Computed values

GGA-PBE run on MnO₂ (space group #102), -3% biaxial strain in the (001) plane finished: strain normal to the (001) plane = 2.424 %
r²SCAN run on LaRhGe₃ (space group #107), +2% biaxial strain in the (001) plane finished: strain normal to the (001) plane = -1.752 %